DFT results

Q: What does r2SCAN+rVV10 give for a (010)-oriented surface of CoNi3Pt2 (Cm, no. 8) (7.9 Å slab)?
A: The density of states N(E) averaged over approximately E_F ± 0.2 eV is 0.807 states/eV per atom, the spin polarisation near the Fermi level is -67.54 % and the maximum site-projected spin moment is 2.205 Bohr magnetons.

Q: What does HSE06 give for a (11-20) film of NiCuAl3 (about 8 Å thick, with Co for the outermost Al) (remark: doubtful: the result may owe much to the strain of another method's geometry)?
A: The density of states N(E) averaged over approximately E_F ± 0.2 eV is 0.243 states/eV per atom, the spin polarisation near the Fermi level is 7.63 % and the maximum site-projected spin moment is 1.860 Bohr magnetons.

Q: What does HSE06 give for Sc2Y3 (R-3m, no. 166)?
A: The density of states N(E) averaged over approximately E_F ± 0.2 eV is 1.264 states/eV per atom.

Q: What does HISS give for a (110)-oriented surface of Au2GaSb (I-42d, no. 122) (9.6 Å slab)?
A: The density of states N(E) averaged over approximately E_F ± 0.2 eV is 0.356 states/eV per atom.

Task: estimate the HSE06 result for a (010)-oriented surface of Ag2InSr2 (C2/c, no. 15) (12.2 Å slab).
Answer: density of states N(E) averaged over approximately E_F ± 0.2 eV 0.606 states/eV per atom

Task: estimate the r2SCAN result for a film with its surfaces parallel to the (11-20) planes of AsPtSr (roughly 11 angstroms thick, using the ordered phase's crystallographic axes, outermost strontium atoms replaced by calcium).
Answer: density of states N(E) averaged over approximately E_F ± 0.2 eV 0.469 states/eV per atom

Task: estimate the PBEsol result for a (110)-oriented surface of CrFeNbTa (P4mm, no. 99) (6.5 Å slab).
Answer: density of states N(E) averaged over approximately E_F ± 0.2 eV 0.926 states/eV per atom, spin polarisation near the Fermi level -34.64 % and maximum site-projected spin moment 1.429 Bohr magnetons

Task: estimate the HISS result for a film with its surfaces parallel to the (100) planes of GeNi3 (~9 Å thick, outermost Ni replaced by Pd).
Answer: density of states N(E) averaged over approximately E_F ± 0.2 eV 0.340 states/eV per atom

Task: estimate the r2SCAN result for a (010)-oriented surface of Ge4Hf2Ti3 (P2_1/c, no. 14) (10.3 Å slab).
Answer: density of states N(E) averaged over approximately E_F ± 0.2 eV 0.683 states/eV per atom

Task: estimate the r2SCAN result for a (110)-oriented surface of NbPt5V4 (P4/mmm, no. 123) (7.6 Å slab).
Answer: density of states N(E) averaged over approximately E_F ± 0.2 eV 1.132 states/eV per atom

Task: estimate the optB86b-vdW result for Mg6IrPd2 (P-3m1).
Answer: density of states N(E) averaged over approximately E_F ± 0.2 eV 0.363 states/eV per atom

Q: What does PBEsol give for a (001)-oriented surface of O3PdRa2 (Immm, no. 71) (6.7 Å slab)?
A: The density of states N(E) averaged over approximately E_F ± 0.2 eV is 0.209 states/eV per atom.

Task: estimate the BEEF-vdW result for a (11-20)-oriented surface of Ge2NiSr (R-3m, no. 166) (6.0 Å slab) (remark: doubtful).
Answer: density of states N(E) averaged over approximately E_F ± 0.2 eV 0.573 states/eV per atom

Q: What does LDA (VWN) give for a sheet of ScHfTe4 (P2/m) (2 layers)?
A: The density of states N(E) averaged over approximately E_F ± 0.2 eV is 0.412 states/eV per atom.

Q: What does r2SCAN give for the (100) surface of Ta4Mo (I4/m) (18.2 Å film)?
A: The density of states N(E) averaged over approximately E_F ± 0.2 eV is 0.954 states/eV per atom.

Task: estimate the vdW-DF result for the (101) surface of V3Ni2 (I4/mmm) (9.9 Å film).
Answer: density of states N(E) averaged over approximately E_F ± 0.2 eV 1.264 states/eV per atom